Computed values

Q: What does r²SCAN give for Y5Ir4Si10 (space group P4/mbm)?
A: The electrons per atom (filled shells, Y 4d) is 2.2, the band centre from the Fermi level (filled shells, Y 4d) is -2.98 eV, the electrons per atom (filled shells, Ir 5d) is 8.1, the band centre from the Fermi level (filled shells, Ir 5d) is -3.57 eV, the electrons per atom (filled shells, Si 3p) is 2.8 and the band centre from the Fermi level (filled shells, Si 3p) is -3.51 eV.

Q: What does r2SCAN+rVV10 give for C24H16Br4Cu2FeN8 (space group P-1)?
A: The electrons per atom (filled shells, Cu 3d) is 9.6, the band centre from the valence band top (filled shells, Cu 3d) is -1.71 eV, the electrons per atom (filled shells, Fe 3d) is 6.5, the band centre from the valence band top (filled shells, Fe 3d) is -1.14 eV, the electrons per atom (filled shells, C 2p) is 2.5 and the band centre from the valence band top (filled shells, C 2p) is -5.66 eV.

Task: estimate the r2SCAN+U result for Cu2NpIrO8 (space group Cmmm).
Answer: electrons per atom (filled shells, Ir 5d) 6.1, band centre from the valence band top (filled shells, Ir 5d) -5.00 eV, electrons per atom (filled shells, O 2p) 4.7 and band centre from the valence band top (filled shells, O 2p) -3.52 eV

Q: What does r2SCAN+rVV10 give for C9H13N3OSSn (space group P21)?
A: The electrons per atom (filled shells, N 2p) is 3.3, the band centre from the valence band top (filled shells, N 2p) is -4.19 eV, the electrons per atom (filled shells, H 1s) is 0.6, the band centre from the valence band top (filled shells, H 1s) is -4.86 eV, the electrons per atom (filled shells, Sn 5s) is 1.0 and the band centre from the valence band top (filled shells, Sn 5s) is -6.75 eV.

Q: What does r2SCAN+rVV10 give for Pd2Te3 (space group Cmcm)?
A: The electrons per atom (filled shells, Pd 4d) is 9.3, the band centre from the valence band top (filled shells, Pd 4d) is -2.67 eV, the electrons per atom (filled shells, Te 5s) is 1.8, the band centre from the valence band top (filled shells, Te 5s) is -11.40 eV, the electrons per atom (filled shells, Te 5p) is 4.1 and the band centre from the valence band top (filled shells, Te 5p) is -3.06 eV.

Task: estimate the r²SCAN result for Mg3FeAl9Si5 (space group P-62m).
Answer: electrons per atom (filled shells, Fe 3d) 7.3, band centre from the Fermi level (filled shells, Fe 3d) -1.93 eV, electrons per atom (filled shells, Al 3p) 2.1, band centre from the Fermi level (filled shells, Al 3p) -4.89 eV, electrons per atom (filled shells, Si 3p) 3.4 and band centre from the Fermi level (filled shells, Si 3p) -3.51 eV

Q: What does r2SCAN+rVV10 give for Rb3Np2ZrSe6 (space group C2/m)?
A: The electrons per atom (filled shells, Rb 4p) is 6.0, the band centre from the Fermi level (filled shells, Rb 4p) is -12.54 eV, the electrons per atom (filled shells, Np 6d) is 2.0, the electrons per atom (filled shells, Np 5f) is 4.2, the band centre from the Fermi level (filled shells, Np 5f) is -1.19 eV and the electrons per atom (filled shells, Zr 4d) is 2.7.

Task: estimate the r2SCAN+rVV10 result for Sc3C2 (space group R-3m).
Answer: electrons per atom (filled shells, Sc 3d) 1.7, electrons per atom (filled shells, C 2p) 3.5 and band centre from the Fermi level (filled shells, C 2p) -1.76 eV

Q: What does r²SCAN give for beryllium sulfide (space group P63mc)?
A: The electrons per atom (filled shells, S 3p) is 4.5 and the band centre from the valence band top (filled shells, S 3p) is -2.74 eV.

Q: What does r²SCAN give for CaAu2Zn2 (space group I4/mmm)?
A: The electrons per atom (filled shells, Au 5d) is 9.8, the band centre from the Fermi level (filled shells, Au 5d) is -4.99 eV, the electrons per atom (filled shells, Zn 3d) is 10 and the band centre from the Fermi level (filled shells, Zn 3d) is -7.61 eV.

Task: estimate the r²SCAN result for Cs2TlF5 (space group C2/m).
Answer: electrons per atom (filled shells, F 2p) 5.7 and band centre from the valence band top (filled shells, F 2p) -1.00 eV

Task: estimate the r2SCAN+rVV10 result for C7H5Br2O2Re (space group P21/m).
Answer: electrons per atom (filled shells, O 2p) 4.4, band centre from the valence band top (filled shells, O 2p) -6.43 eV, electrons per atom (filled shells, Br 4p) 5.4 and band centre from the valence band top (filled shells, Br 4p) -1.86 eV

Q: What does r²SCAN give for Nb5Ir4Ga (space group P4/mmm)?
A: The electrons per atom (filled shells, Ga 4p) is 2.3 and the band centre from the Fermi level (filled shells, Ga 4p) is -3.23 eV.

Task: estimate the r²SCAN result for BaSrCa6 (space group P-6m2).
Answer: electrons per atom (filled shells, Ba 5p) 6.0 and band centre from the Fermi level (filled shells, Ba 5p) -14.40 eV

Task: estimate the r²SCAN result for Ti2VPt5 (space group Ibam).
Answer: electrons per atom (filled shells, Ti 3d) 2.8, band centre from the Fermi level (filled shells, Ti 3d) -2.61 eV, electrons per atom (filled shells, V 3d) 3.8, band centre from the Fermi level (filled shells, V 3d) -2.06 eV, electrons per atom (filled shells, Pt 5d) 8.9 and band centre from the Fermi level (filled shells, Pt 5d) -3.93 eV

Q: What does r²SCAN give for Rh6Al5Si (space group Immm)?
A: The electrons per atom (filled shells, Rh 4d) is 8.5, the band centre from the Fermi level (filled shells, Rh 4d) is -3.61 eV, the electrons per atom (filled shells, Al 3p) is 2.0, the band centre from the Fermi level (filled shells, Al 3p) is -4.94 eV, the electrons per atom (filled shells, Si 3p) is 2.6 and the band centre from the Fermi level (filled shells, Si 3p) is -5.45 eV.

Q: What does r²SCAN give for WNi4Pt (space group F-43m)?
A: The electrons per atom (filled shells, W 5d) is 5.0, the band centre from the Fermi level (filled shells, W 5d) is -3.51 eV, the electrons per atom (filled shells, Ni 3d) is 8.8, the band centre from the Fermi level (filled shells, Ni 3d) is -2.37 eV, the electrons per atom (filled shells, Pt 5d) is 8.9 and the band centre from the Fermi level (filled shells, Pt 5d) is -4.11 eV.

Q: What does r²SCAN give for YNi2Ge3 (space group I4/mmm)?
A: The electrons per atom (filled shells, Ge 4p) is 2.9 and the band centre from the Fermi level (filled shells, Ge 4p) is -3.57 eV.

Q: What does r²SCAN give for La2Mg12In7 (space group P-3)?
A: The electrons per atom (filled shells, In 5p) is 3.4 and the band centre from the Fermi level (filled shells, In 5p) is -1.97 eV.

Q: What does r²SCAN give for Ti2PdAu (space group P4/mmm)?
A: The electrons per atom (filled shells, Ti 3d) is 2.9, the band centre from the Fermi level (filled shells, Ti 3d) is -1.71 eV, the electrons per atom (filled shells, Pd 4d) is 9.2, the band centre from the Fermi level (filled shells, Pd 4d) is -3.63 eV, the electrons per atom (filled shells, Au 5d) is 9.5 and the band centre from the Fermi level (filled shells, Au 5d) is -5.55 eV.

Q: What does r²SCAN give for In6PoO12 (space group R-3)?
A: The electrons per atom (filled shells, In 5s) is 0.5, the band centre from the valence band top (filled shells, In 5s) is -4.40 eV, the electrons per atom (filled shells, In 5p) is 0.7, the band centre from the valence band top (filled shells, In 5p) is -2.67 eV, the electrons per atom (filled shells, Po 6p) is 1.3 and the band centre from the valence band top (filled shells, Po 6p) is -4.55 eV.

Q: What does r²SCAN give for La2NSe (space group R3m)?
A: The electrons per atom (filled shells, La 5d) is 1.6, the band centre from the Fermi level (filled shells, La 5d) is -2.64 eV, the electrons per atom (filled shells, La 4f) is 0.2, the band centre from the Fermi level (filled shells, La 4f) is -2.40 eV, the electrons per atom (filled shells, N 2p) is 4.0 and the band centre from the Fermi level (filled shells, N 2p) is -2.72 eV.

Task: estimate the r²SCAN result for Ag3ZnCr8Se16 (space group R3m).
Answer: electrons per atom (filled shells, Ag 4d) 9.7, band centre from the Fermi level (filled shells, Ag 4d) -3.82 eV, electrons per atom (filled shells, Zn 3d) 10, band centre from the Fermi level (filled shells, Zn 3d) -6.96 eV, electrons per atom (filled shells, Cr 3d) 4.7 and band centre from the Fermi level (filled shells, Cr 3d) -2.01 eV

Task: estimate the r²SCAN result for Pd2SnGe (space group P21/m).
Answer: electrons per atom (filled shells, Pd 4d) 9.3, band centre from the Fermi level (filled shells, Pd 4d) -3.82 eV, electrons per atom (filled shells, Sn 5s) 1.4, band centre from the Fermi level (filled shells, Sn 5s) -7.73 eV, electrons per atom (filled shells, Sn 5p) 2.5 and band centre from the Fermi level (filled shells, Sn 5p) -3.63 eV